Simulation summary

NiCu₂Al₃ in Fmm2 / PET-OMat-S (machine-learned potential) (remark: without LO-TO splitting) / highest-frequency Γ mode without LO–TO splitting: 373 1/cm